formula; space group; method; result
BaPd2InGa; P4/nmm; r²SCAN; "plasma frequency 4.73 eV; rms electron group velocity at EF 6.06 ×10⁵ m/s; interconnect figure of merit ρλ 14.0 ×10⁻¹⁶ Ω m²; lowest plasma frequency ωp 3.72 eV; ωp,max 5.16 eV; product of bulk resistivity and mean free path (ρ0λ) along the optimal axis 11.3 ×10⁻¹⁶ Ω m²"
Co4Si; I4/m; r²SCAN; "ε′(633 nm) -7.0; imaginary relative permittivity (2nk) at 633 nm 19"
NbMo3; P4/mmm; r²SCAN; electronic DOS at the Fermi energy 0.45 per eV per atom
YSb4Te7; P-3m1; r2SCAN+rVV10; avg. Im ε_inter for λ from 800 to 2500 nm 13